{"compound": "stannite Cu2MnSnS4", "space_group": "I-42m", "method": "r2SCAN", "root-mean-square displacement of sulfur along the c axis at 298 K [Å]": 0.099, "rms displacement of S perpendicular to c at 298 K [Å]": 0.102}
{"compound": "BaCaSi", "space_group": "P4/nmm", "system": "at 300 K", "method": "r2SCAN", "upper cut-off frequency enclosing 50% of the integrated spectral thermal conductivity κ(ω) [cm^-1]": 55, "upper cut-off frequency enclosing 90% of the integrated spectral thermal conductivity κ(ω) [cm^-1]": 170}
{"compound": "Y6Ge3S14", "space_group": "P3", "method": "r²SCAN + spin-orbit coupling", "remark": "The undoped crystal's own electrons and holes change the coefficient by 10 μV/K or more up to 10¹⁸ per cm³ at 900 K, and the second set's often at heavier doping and lower temperature too. Those values hang on the gap, and on giving electrons and holes the same relaxation time. r2SCAN usually makes a gap too narrow. HSE06 gives these bands a gap of 1.98 eV; The holes are so heavy that they may hop rather than move in bands, which the calculation assumes", "undoped conductivity σ along lattice vector a divided by scattering time τ at 900 K [×10¹⁸ per Ω m s]": 0.00055, "relaxation-time-normalized electrical conductivity of the undoped crystal parallel to the c axis at 900 K [×10¹⁸ per Ω m s]": 0.0020}
{"compound": "KYSiS4", "space_group": "#4", "system": "temp. 600 K", "method": "r2SCAN", "a-axis κ_ph within one 100 nm crystallite [W/m·K]": 0.79, "b-axis κ_ph within one 100 nm crystallite [W/m·K]": 0.74, "c-axis κ_ph within one 100 nm crystallite [W/m·K]": 0.37}
{"compound": "C4H10Hg2O6P2", "space_group": "#14", "method": "r²SCAN and r²SCAN+rVV10", "static k value": 6.1}
{"compound": "Hg2ZnS3", "space_group": "Cmc21", "system": "electrons", "method": "r²SCAN + spin-orbit coupling", "remark": "The undoped crystal's own electrons and holes change the coefficient by 10 μV/K or more up to 10¹⁸ per cm³ at 900 K, and the second set's often at heavier doping and lower temperature too. Those values hang on the gap, and on giving electrons and holes the same relaxation time. r2SCAN usually makes a gap too narrow. HSE06 gives these bands a gap of 1.25 eV", "Seebeck coefficient α for a doping density of 1e+18/cm³ at 900 K [uV/K]": -300, "Seebeck coefficient α for a doping density of 1e+19/cm³ at 900 K [uV/K]": -166}
{"compound": "GaNbO4", "space_group": "C2/m", "method": "r2SCAN", "dominant Raman mode frequency [cm^-1]": 910, "% of total integrated Raman intensity in the dominant peak": 22, "scattering efficiency of the strongest Raman line [×10⁻⁹ per cm per sr]": 280, "Raman scattering efficiency integrated over the whole spectrum [×10⁻⁹ per cm per sr]": 1300, "mean ε_∞": 4.22}
{"compound": "YAuTe2", "space_group": "#38", "method": "HSE06 + spin-orbit coupling", "relaxation-time-normalized electrical conductivity of the undoped crystal parallel to the c axis at 300 K [×10¹⁸ per Ω m s]": 3.2, "relaxation-time-normalized electrical conductivity of the undoped crystal parallel to the c axis at 600 K [×10¹⁸ per Ω m s]": 3.2, "relaxation-time-normalized electrical conductivity of the undoped crystal parallel to the c axis at 900 K [×10¹⁸ per Ω m s]": 3.5}